| formula | space group | system | method | remark | result |
|---|---|---|---|---|---|
| InAl3PAs3 | Pmm2 | [010] axis strained by -3%, remaining dimensions unchanged | GFN1-xTB (tight binding) | - | energy difference ΔE with respect to the unstrained lattice 6.340 meV/atom; tension-positive uniaxial stress -3.081 GPa |
| Cu2GaPSe4 | I-42m | at the lattice parameters of Cu2GaAsSe4 | PET-OMat-S (machine-learned potential) | without LO-TO splitting | highest Γ-point phonon frequency 224 1/cm |